{"formula": "diantimony trisulfide", "sg": "Pnma", "xc": "HSE06@PBE", "computed band-gap energy [eV]": 1.71, "experiment": "band gap 1.72 eV (orthorhombic, 298 K, direct)"}
{"formula": "Cd2WMoO8", "sg": "P2", "case": "+2.4% uniaxial strain along [001]", "xc": "DFT-PBE", "computed band-gap energy [eV]": 2.39}
{"formula": "Au1 Br3 Cu2", "sg": "P3m1", "xc": "DFT-PBEsol", "computed band-gap energy [eV]": 0.00}
{"formula": "germanium(II) selenide", "case": "isolated sheet", "xc": "HSE06@PBE", "computed band-gap energy [eV]": 1.25}
{"formula": "Bi2 Fe1 O6 Sc1", "sg": "R3", "xc": "DFT-r2SCAN", "computed band-gap energy [eV]": 1.87}
{"formula": "titanium orthosilicate", "sg": "Cmmm", "case": "biaxially strained by +2% in the (001) plane, cell otherwise fixed", "xc": "DFT-r2SCAN", "computed band-gap energy [eV]": 1.50}
{"formula": "Sc2AlN3", "sg": "Immm", "case": "+4.5% shear strain between [001] and [100]", "xc": "DFT-PBE", "computed band-gap energy [eV]": 0.49}
{"formula": "Cr2Si", "sg": "P-3m1", "xc": "DFT-PBE", "remark": "doubtful", "computed band-gap energy [eV]": 0.00}
{"formula": "Ge1 S1 Se1 Sn1", "case": "isolated sheet, +1% in-plane biaxial strain", "xc": "HSEsol", "computed band-gap energy [eV]": 1.38}
{"formula": "Al12 Hf3 Sc1", "sg": "P4mm", "xc": "DFT-PBE", "computed band-gap energy [eV]": 0.00}
{"formula": "O4 S1 Ta2", "sg": "C2/m", "case": "at a pressure of 1.5 GPa", "xc": "DFT-PBEsol", "computed band-gap energy [eV]": 0.00}
{"formula": "beta-trigermanium tetranitride", "sg": "P6_3/m", "xc": "HSE06@PBE", "computed band-gap energy [eV]": 3.63}
{"formula": "Ba1 Ca2 F6", "sg": "P-3m1", "xc": "HSE06@PBE", "computed band-gap energy [eV]": 8.83}
{"formula": "GeHf2O6", "sg": "C222", "case": "+2% biaxial strain in the (100) plane", "xc": "DFT-HSE06", "computed band-gap energy [eV]": 5.82}
{"formula": "Al1 Ga2 In1 Sb4", "sg": "Pmm2", "xc": "DFT-r2SCAN", "computed band-gap energy [eV]": 0.54}
{"formula": "Al1 B1 N2", "sg": "P-3m1", "case": "at a pressure of 0.5 GPa", "xc": "DFT (LDA)", "computed band-gap energy [eV]": 1.95}